Calculated properties

compound; case; functional; remark; log10 of the net rate per site in s⁻¹, ignoring competing reactions (150 °C); log10 of the net rate per site in s⁻¹, ignoring competing reactions (250 °C)
amorphous HfO2 with 6.7 OH per nm²; "reaction O-H* + Hf(NMe2)4 → O-Hf(NMe2)3* + HNMe2 (Hf(NMe2)4 = tetrakis(dimethylamido)hafnium) at a full inhibitor layer of 1,2,4-triazole (bound by triazole + OH* → C2H2N3* + H2O; 4.2 per nm²), less one molecule per cell,, 1.19 nm² cell, gas at 10 Pa"; transition-state theory on r²SCAN+rVV10; "not checked against measurements; one patch of a glass that a learned potential made; the top may be a constrained point on the way into the layer; with estimated vibrations"; -1.2; -2.4